* HfSiZr2(111) surface (P4_2/n): DFT (r2SCAN) E_surf 2.0 J m-2
* ordered Hf0.25Ti0.75O2(101) surface (P2_1): DFT (r2SCAN) E_surf 1.1 J m-2
* antimony sulfobromide(301) surface (Pnma): r²SCAN+rVV10 E_surf 0.2 J m-2
* Be2MgPo5Zn2(20-1) surface (C2): DFT (r2SCAN) E_surf 0.3 J m-2
* La8O21PbTa3(10-1) surface (C2/m): DFT (r2SCAN) E_surf 1.3 J m-2
* sodium bichromate(010) surface (P-1), spin polarization neglected: DFT (r2SCAN) E_surf 0.2 J m-2
* Hf2SiV3(20-21) surface (P6_3/mmc): DFT (r2SCAN) E_surf 2.2 J m-2
* C16O4Ti19(0001) surface (P-3m1): DFT (r2SCAN) E_surf 0.0 J m-2
* Ca4Na2O4Sn3Sr5(001) surface (Cmmm): r²SCAN+rVV10 E_surf 0.9 J m-2
* C14 HfAl2 (P63/mmc), (10-10) surface: DFT (r2SCAN) E_surf 1.8 J m-2
* CrS2Tl(0001) surface (R-3m), alternate slab termination: r²SCAN+rVV10 E_surf 0.8 J m-2
* Hf2OsSi2(001) surface (P4/mbm): DFT (r2SCAN) E_surf 2.6 J m-2
* dicopper trioxide(111) surface (Fdd2): DFT (r2SCAN) E_surf 0.9 J m-2
* Mg2Zn(100) surface (Ibam): DFT (r2SCAN) E_surf 0.9 J m-2
* Al4Ba6Lu2O15(013) surface (P2/c): DFT (r2SCAN) E_surf 1.1 J m-2
* GaGeNi4(103) surface (Pmn2_1), spin polarization neglected: DFT (r2SCAN) E_surf 1.7 J m-2